zinc-blende GaP [F-43m], O on P's site, charge -1, no free-carrier scattering, 1e20 defects/cm³, 300 K, relaxation-time approximation by PBEsol (partly with r2SCAN force constants) + T-matrix and Boltzmann transport (remark: the same calculation in r2SCAN missed its lab check on dopants that give free carriers; the defect's scattering is probably a little low; from a small supercell, whose images affect the defect strongly) -> phonon frequency at 50% thermal conductivity accumulation 1.6 THz, phonon mean free path at 50% cumulative thermal conductivity 480 nm
zinc blende GeSi, S_Ge, ordered model, q = +1, S = 1/2, without phonon-carrier scattering, n_def = 1×10²⁰ cm⁻³, T = 300 K, within the RTA by r2SCAN + T-matrix and Boltzmann transport (remark: this method missed its lab check on dopants that give free carriers; leaves out scattering by the defect's spin or reorientation; rough, as its electronic state depends on the k-points; the real, disordered material conducts heat much less well; its structure depends on the supercell's size) -> phonon frequency at 50% thermal conductivity accumulation 1.5 THz, phonon mean free path at 50% cumulative thermal conductivity 550 nm
wurtzite AlN [P6_3mc], Li_i, defects of charge +1 at 1×10²⁰ cm⁻³, 300 K, single-mode relaxation time approximation, no scattering by free electrons or holes by HSE06 (partly with r2SCAN force constants) + T-matrix and Boltzmann transport (remark: the same calculation in r2SCAN missed its lab check on dopants that give free carriers; the defect's scattering is probably a little low) -> phonon frequency at 50% thermal conductivity accumulation 4.1 THz, phonon mean free path at 50% cumulative thermal conductivity 510 nm
diamond cubic Si, Re_Si, defects of charge -1 at 1×10²⁰ cm⁻³, 300 K, single-mode relaxation time approximation, no scattering by free electrons or holes by r2SCAN + T-matrix and Boltzmann transport (remark: this method missed its lab check on dopants that give free carriers) -> phonon frequency at 50% thermal conductivity accumulation 3.3 THz, phonon mean free path at 50% cumulative thermal conductivity 87 nm
bixbyite In2O3 [Ia-3], Ga on In's site, S6-symmetric In site, neutral, 1e20 defects/cm³, 300 K, relaxation-time approximation by PBEsol (partly with r2SCAN force constants) + T-matrix and Boltzmann transport (remark: the same calculation in r2SCAN missed its lab check) -> phonon frequency at 50% thermal conductivity accumulation 1.5 THz, phonon mean free path at 50% cumulative thermal conductivity 120 nm
C [Fd-3m], Cd_C, charge state +1, 3 unpaired electrons, free-carrier scattering neglected, defect concentration 1 × 10²⁰ cm⁻³, T = 300 K, RTA by PBEsol (partly with r2SCAN force constants) + T-matrix and Boltzmann transport (remark: the same calculation in r2SCAN missed its lab check on dopants that give free carriers; leaves out scattering by the defect's spin or reorientation; from a small supercell, whose images affect the defect strongly) -> phonon frequency at 50% thermal conductivity accumulation 12 THz, phonon mean free path at 50% cumulative thermal conductivity 160 nm
4H-SiC, W_Si, 4H, Si(k) site, q = +2, defect concentration 1×10²⁰ cm⁻³, T = 300 K, RTA, free-carrier scattering neglected by PBEsol (partly with r2SCAN force constants) + T-matrix and Boltzmann transport (remark: the same calculation in r2SCAN missed its lab check on dopants that give free carriers; the defect's scattering is probably a little low; from a small supercell, whose images affect the defect strongly) -> phonon frequency at 50% thermal conductivity accumulation 3.7 THz, phonon mean free path at 50% cumulative thermal conductivity 120 nm
MgO [Fm-3m], As_O, defects of charge -1 at 1×10²⁰ cm⁻³, 300 K, single-mode relaxation time approximation, no scattering by free electrons or holes by HSE06 (partly with r2SCAN force constants) + T-matrix and Boltzmann transport (remark: the same calculation in r2SCAN missed its lab check on dopants that give free carriers; the defect's scattering is probably a little low) -> phonon frequency at 50% thermal conductivity accumulation 5.0 THz, phonon mean free path at 50% cumulative thermal conductivity 32 nm